At the ωB97M-V/SMD//B3LYP-D4 level, the third intermediate in the aqueous cleavage of the Sc-O bond of ScF2(H2O)-OSc(OH)2(H2O) (a cluster model of Sc2O3) by H2O2 (keeping its O-O bond) (3 further explicit waters, etchant at 1 mol/L, a path on which the metal first binds the new group; at this point: with the bond whole and a new group other than water on the metal) shows a Wiberg index of the scissile Sc–O bond to the leaving group of 0.44, an IAO-derived charge of the scandium center of 1.40 e and a partial charge on the leaving oxygen from intrinsic atomic orbital analysis of -0.82 e.
According to ωB97M-V/SMD//B3LYP-D4, the intermediate in the aqueous cleavage of the Sc-O bond of Sc(OH)2(H2O)-OSi(OH)3 (a cluster model of a silicate of Sc) by HF (3 further explicit waters, etchant at 1 mol/L, a path on which the metal first binds the new group; at this point: with the bond whole and a new group other than water on the metal) has a Wiberg index of the scissile Sc–O bond to the leaving group of 0.64, an IAO-derived charge of the scandium center of 1.37 e, a partial charge on the leaving oxygen from intrinsic atomic orbital analysis of -1.00 e and a Wiberg bond index (WBI) for the new Sc-F bond of 0.64.
At the ωB97M-V/SMD//B3LYP-D4 level, the second TS in the aqueous Sc-O bond-breaking reaction between H3PO4 and the ScF2(H2O)-OSc(OH)2(H2O) cluster model of Sc2O3 (3 further explicit waters, etchant at 1 mol/L, a path on which the metal first binds the new group; at this point: H transfer) shows a Wiberg index of the scissile Sc–O bond to the leaving group of 0.28, an IAO-derived charge of the scandium center of 1.42 e and a partial charge on the leaving oxygen from intrinsic atomic orbital analysis of -0.79 e.